Crystal & Symmetry & System & Functional & Calculated smallest direct gap [eV] \\
\hline
monoclinic Cd5MgS6 & #8 & -1.2% biaxial strain in the (010) plane & DFT-HSE06 & 2.436 \\
tetragonal Cl6GeK2 & #87 & +4.5% shear strain between [100] and [001] & HISS+SOC & 3.960 \\
rhombohedral HRbS & #160 & - & HSEsol & 4.061 \\
HgZn2Te3 & Imm2 & - & DD-r²SCANH & 1.407 \\
rhombohedral Al2AsIn3P4 & #160 & - & vdW-DF3-opt1 & 0.944 \\
orthorhombic N2O & #62 & at 4 GPa & TASK & 6.973 \\
perovskite KMgF3 & Pm-3m & +3.38% shear strain between [001] and [110] & DFT-PBEsol & 7.384 \\
cubic CLiSc & #216 & - & PBE0 & 2.368 \\